We ran PBE0-D3(BJ) on r2SCAN+rVV10 geometries on the reaction Si-N + HBr → Si-Br + H-N of one molecule with one Si-N bond in amorphous Si4O5N2 (at one 1.73 Å bond picked as typical, with the attacked Si bonded to 2 O and 2 N, and the leaving N to 3 Si at angles of 123° and 125° to the bond) (remark: the same calculation in r2SCAN+rVV10 missed its lab check on reaction energies; a learned potential made the glass; the attacked bond doesn't fully break) and found that its reaction energy ΔE referenced to the isolated molecule and the bare glass, negative if favorable is 0.47 eV.